{"formula": "amorphous InGaZnO4 with 6.9 OH per nm²", "case": "surface Ga atom (bonded to 4 O, and to N of the adsorbate; 0.8 Å below the adsorbate-free surface's top heavy atom) beside intact adsorbed Zr(NMe2)4, coverage 0.86 per nm²", "xc": "r2SCAN on r2SCAN+rVV10 geometries", "remark": "one small patch, and a learned potential made the glass; the surface is metastable, as it has a lower form; at best metastable, as a reacted form is lower", "Bader charge on Ga in the ground state [e]": 1.89, "Bader charge of Ga with the core hole (hole charge included) [e]": 2.26}
{"formula": "Cl on O's site in amorphous In-Ga-Zn oxide (In:Ga:Zn = 2:3:1)", "xc": "HSE06", "remark": "a learned potential made the glass; not checked against measurements; the sites that gave a value needn't be typical", "standard deviation over sites of the reaction energy for filling the O vacancy from ½Cl₂ (charge 0 when empty, +1 when filled, Fermi level at the CBM) [eV]": 0.63, "standard deviation over sites of the reaction energy for filling the O vacancy from ½Cl₂ (charge +2 when empty, +1 when filled, Fermi level at the CBM) [eV]": 0.59}
{"formula": "amorphous Si₃₆N₂₂C₂₈H₅₄ (SiCN:H, [H] = 39 at.%)", "case": "one CO2 molecule, at the limiting constriction of one cell, ringed by 12 Si, 5 C and 7 N atoms, centre 1.79 Å from the nearest atom of the unperturbed matrix, nearest contact O–H at 1.99 Å", "xc": "r2SCAN on r2SCAN+rVV10 geometries", "remark": "not checked against measurements; the glass is a bond-switching model; for the intact gas, which may also react with the glass", "overall permeation barrier along the optimal minimum-energy path (MEP) through the glass, referenced to the isolated gas species [eV]": 1.47, "migration barrier from the lowest-energy site to the highest saddle point on the most favorable path through the glass [eV]": 1.74}
{"formula": "gas-phase addition of CH₄ to rhodium mono(acetylacetonate) affording RhH(acac)(CH₃)", "case": "acac: acetylacetonate", "xc": "ωB97X-D3(BJ)", "remark": "a ground state's spin is unsure", "molar reaction entropy Δ_rS at T = 298 K and p = 1 bar [J/(mol K)]": -142.8, "reaction zero-point energy change ΔE_ZPE [kJ/mol]": 0.7}
{"formula": "m-HfO₂(1̄11) fluorinated to 18.3 F per nm²", "case": "reaction Hf(C2H5)* + 3 F* → Hf vacancy + HfF3(C2H5)(g) at a top Hf atom (originally bonded to already come out onto the surface, 6.3 Å from its site, and has 6 F), on a reconstructed surface, cell area 1.31 nm²", "xc": "r2SCAN+rVV10", "remark": "not checked against measurements; the surface has many rebuilt forms, and lower ones may exist; the surface is metastable, as it has a lower form", "energy change on desorption of the etch product [eV]": 2.79}
{"formula": "Si(001)-2×1, otherwise covered with H, at −1.5% in-plane strain", "case": "reaction Cl* + H* → HCl(g) (recombinative desorption) with one atom from each of two neighbouring top atoms that aren't dimerised (SiH-Cl and SiH-H), 2.29 nm² surface cell", "xc": "rev-vdW-DF2//r2SCAN+rVV10", "remark": "r2SCAN+rVV10 missed its lab check on barriers; a lower path may exist", "forward reaction barrier, E_a,fwd [eV]": 1.93, "reverse activation barrier measured from the adsorbed final state [eV]": 1.21}
{"formula": "In-Ga-Zn oxide (amorphous, 10:1:1 metal atomic ratio)", "case": "undefected", "xc": "LAK on r2SCAN geometries", "remark": "such values missed their lab check; a learned potential made the glass", "mean absolute C_Q(¹⁷O), avg. of 4 quenched samples [MHz]": 2.84, "lower end of the range of mean ¹⁷O C_Q magnitudes across 4 quenched samples [MHz]": 2.76, "mean absolute ¹⁷O quadrupolar coupling constant C_Q (maximum of 4 quenched samples) [MHz]": 2.94, "scatter (1σ) of the mean size of the quadrupole coupling C_Q of ¹⁷O (over 4 quenched samples) [MHz]": 0.08, "mean size of the quadrupole coupling C_Q of ⁶⁷Zn (mean over 4 quenched samples) [MHz]": 21.7, "mean size of the quadrupole coupling C_Q of ⁶⁷Zn (lowest of 4 quenched samples) [MHz]": 16.2}
{"formula": "bixbyite-type In₂O₃(111) with 6.8 HF per nm² adsorbed on the clean surface", "case": "removal of one surface atom as InF3(g), 1.78 nm² surface cell", "xc": "RPBE//r2SCAN+rVV10", "remark": "not checked against measurements; a rebuilt layer, which a real surface needn't reach; an upper bound", "lowest-energy removal cost among the sites examined, any ligands taken off the surface [eV]": 2.58}